DFT results

When NaAlSiO₄ (space group Pca2₁, no. 29) is calculated with r²SCAN, the m*_h,∥c is 3.5 m_e, the m*_h,b is 9.3 m_e and the a-axis hole effective mass is 11 m_e.